| crystal | space group | system | theory | remark | result |
|---|---|---|---|---|---|
| a free-standing (011) film of 8 cation layers cut from monoclinic (P21/c) HfO2 | - | with 1 NH3 taken up on each face per 37 Å² cell | one-shot HSE06 on r2SCAN+rVV10 orbitals and geometries | not checked against measurements; sensitive to the arrangement of H | Δ(E_vac − E_VBM) relative to the bare film (bulk VBM, mean of the two faces) -0.20 eV |
| Al3Y | P63/mmc | stoichiometric crystal | PBEsol + transition-state theory with r2SCAN vibrations | the same calculation in r2SCAN missed its lab check on diffusion in compounds; a lower path may exist | Ea(Al, ∥ c, 300 °C) for net transport, non-tracer 2.43 eV; base-10 logarithm of the net-transport diffusion coefficient of aluminum along [001], as distinct from its tracer value, in cm²/s at 100 °C -33.5; base-10 logarithm of the net-transport diffusion coefficient of aluminum along [001], as distinct from its tracer value, in cm²/s at 300 °C -22.0; base-10 logarithm of the net-transport diffusion coefficient of aluminum along [001], as distinct from its tracer value, in cm²/s at 400 °C -18.9 |
| SiF2 adsorbed on Si-terminated MnP-type RhSi(011) (axes b < a < c) | - | - | rev-vdW-DF2 | this method missed its lab check on binding energies | free energy of adsorption with harmonic vibrational contributions at 200 °C and 10 Pa -1.17 eV; free energy of adsorption with harmonic vibrational contributions at 300 °C and 10 Pa -0.92 eV; free energy of adsorption with harmonic vibrational contributions at 400 °C and 10 Pa -0.67 eV |
| bare Ru(0001) slab | - | tetrakis(dimethylamido)hafnium adsorbed on a full inhibitor layer of isopropanol (bound by iPrOH → C3H7O* + ½ H2; 3.8 per nm²), cell footprint 1.57 nm² | rev-vdW-DF2//r2SCAN+rVV10 | not checked against measurements | molecular adsorption energy (negative if bound) -0.50 eV |
| cherepanovite (rhodium monoarsenide) | - | at the r2SCAN equilibrium geometry, lattice constants ordered b < a < c | PBEsol | - | specific Sharvin conductance, (111) plane 0.379 ×10¹⁵ S/m² |
| alpha-aluminium oxide | - | germanium incorporated on the aluminum sublattice (Ge_Al), 1×10²⁰ cm⁻³ defects in the -3 charge state, Ge displaced from the lattice site on relaxation, without phonon–carrier scattering | PBEsol (partly with r2SCAN force constants) + T-matrix and Boltzmann transport | the same calculation in r2SCAN missed its lab check on dopants that give free carriers; the defect's scattering is probably a little low | average inverse phonon lifetime due to defects at 2 THz 8.0 ns⁻¹; average inverse phonon lifetime due to defects at 3 THz 140 ns⁻¹; average inverse phonon lifetime due to defects at 4 THz 400 ns⁻¹; average inverse phonon lifetime due to defects at 6 THz 330 ns⁻¹; average inverse phonon lifetime due to defects at 8 THz 270 ns⁻¹; average inverse phonon lifetime due to defects at 12 THz 300 ns⁻¹ |
| amorphous Si₃N₄ with 4.3×10¹⁴ cm⁻² NH₂ and 4.3×10¹⁴ cm⁻² NH | - | tetrakis(dimethylamido)hafnium adsorbed on a full inhibitor layer of butanoic acid (bound by nPrCOOH + NH2* → C4H7O2* + NH3; 4.3 per nm²), cell footprint 1.16 nm² | r2SCAN+rVV10 | one patch of a glass that a learned potential made; the slab has a lower form | closest Hf···H contact, Hf of the molecule to H of an inhibitor 3.34 Å; z(Hf, precursor) − z(top heavy atom, undisturbed layer) 2.2 Å; net molecular charge in the adsorbed state (Bader partitioning) 0.02 e |
| gaseous Ru(allyl)2(CO)2⁺ | - | doublet, cation of: bis(allyl)dicarbonylruthenium | ωB97X-D3(BJ) | - | zero-point vibrational energy (ZPVE) 4.376 eV |
| intermediate 1 for H₂SO₄-assisted Si-N hydrolysis of Si(NHSiH₃)₂F-NHSiH₃ (Si3N4 cluster model) in water | - | 3 further explicit waters, etchant at 1 mol/L, its parts already together, associative path; at this point: adduct | ωB97M-V/SMD//B3LYP-D4 | - | WBI of the Si–N bond to the leaving group 0.51; q_IAO(central Si) 1.78 e; net atomic charge of the leaving N from IAO population analysis -0.94 e; Wiberg bond index of the newly formed Si–O bond 0.45 |
| hydrogenated amorphous silicon carbide (SiC:H) with 42% H (modelled as Si40C44H60) | - | reaction Si-C + H2O → Si-OH + H-C of one molecule with one Si-C bond, at one 1.9 Å bond picked for a low transition state, with the attacked Si bonded to 4 C, and the leaving C to 4 Si at angles of 86°, 121° and 122° to the bond | PBE0-D3(BJ) on r2SCAN+rVV10 geometries | the same calculation in r2SCAN+rVV10 missed its lab check on reaction energies; the glass is a bond-switching model | E(product) − E(empty glass) − E(free molecule) 0.79 eV |
| amorphous In-Ga oxide (In:Ga = 3:1) | - | O atom (bonded to 3 In at 2.11 to 2.22 Å), defect-free, quenched sample 4 | r²SCAN | such values missed their lab check; a learned potential made the glass | ¹⁷O quadrupole coupling constant (C_Q) 3.85 MHz; quadrupolar asymmetry 0.33 |
| tantalum metal | Im3̄m, cubic | biaxial tension, εxx = εyy, σzz = 0, z ⊥ (111) | r²SCAN | not checked against measurements; in r2SCAN an instability sets in before the peak | ideal biaxial tensile strength σid (first peak in true stress) 35.5 GPa; biaxial engineering strain at peak stress 26 %; ideal-strength-to-biaxial-modulus ratio 0.120 |
| InGaZnO₄ in a low-density amorphous state at 5.53 g/cm³ | - | Ga atom (bonded to 5 O at 1.83 to 1.98 Å), undefected host, quenched structure no. 5 | HSE06 on r2SCAN geometries | such values missed their lab check; a learned potential made the glass | ⁷¹Ga C_Q -7.2 MHz |
| reaction CuO(dmap)* → CuO* + dmap* on Cu(111) | - | dmap: 1-dimethylamino-2-propoxide | r2SCAN+rVV10//rev-vdW-DF2 | the same calculation in rev-vdW-DF2 missed its lab check | reaction barrier measured from the adsorbed reactant 0.95 eV |
| alpha-quartz silicon dioxide | P3₂21, trigonal | hydrogen at an interstitial site (Hᵢ), μ_tot(q = 0) = 1 μB, μ_tot(q = -1) = 0 μB | HSE06 | one charge is never the lowest (negative U); one vibration describes it poorly; such barriers missed their lab check, and real ones can be far lower | classical thermal barrier for electron capture from the 1D configuration-coordinate model, starting charge state 0 0.07 eV; Marcus electron-capture barrier, q = 0 0.02 eV; Marcus barrier for valence-band hole capture by the -1 charge state 0.40 eV |
| gas-phase reaction SbCl2(NEt2) → SbCl2 + NEt2 | - | - | a collision-limit estimate on r2SCAN-D4//PBE0-D3(BJ) | not checked against measurements | upper limit of log10 k∞ (k∞ in s⁻¹) at 200 °C -3.9; upper limit of log10 k∞ (k∞ in s⁻¹) at 300 °C 0.2; upper limit of log10 k∞ (k∞ in s⁻¹) at 400 °C 3.0 |